Computed values

Calculations on a C atom (in C6H14NSi; bonded to 2 H and C, and to Si of the surface; C-C 1.54 Å, C-surface Si 1.89 Å) of reacted SiH3(NiPr2) (split into C6H14NSi (on N and Si), H (on Si) and 2 × H (on N)) on clean (0001) surface of β-Si₃N₄ (θ = 0.67 nm⁻²) with r2SCAN+rVV10 (remark: the surface is metastable, as it has a lower form; other products may be lower) yield a bond length C-H of 1.09 Å and a height above the adsorbate-free surface's top heavy atom of 1.4 Å.